compound & symmetry & system & functional & result & experiment \\
\hline
trigonal MgBe2P2 & P-3m1 & - & r2SCAN meta-GGA & C33 192.2 GPa; C44 45.36 GPa; ν (Hill average) 0.222; polycrystalline longitudinal sound velocity 8.620 km s⁻¹; v_t (polycrystal) 5.154 km s⁻¹; Debye characteristic temperature from elastic data 700.4 K & - \\
orthorhombic Mg2GaPN4 & Pmn21 & +1.6% biaxial (001) strain at constant perpendicular cell length & r2SCAN meta-GGA & static dielectric constant 9.3 & - \\
rocksalt TiN & - & (111) in-plane biaxial strain of +1.2% & DFT (PBEsol) & resistivity ρ at 300 K 15.4 micro-ohm cm & unstrained TiN (face-centred cubic, Fm-3m): resistivity = 25 μΩ cm (298 K) \\
rocksalt MgSe & Fm-3m & +2.4% [001] uniaxial strain & HSE06 hybrid DFT & theoretical energy band gap 2.49 eV & unstrained MgSe (zincblende, F-43m): band gap = 4.0 eV \\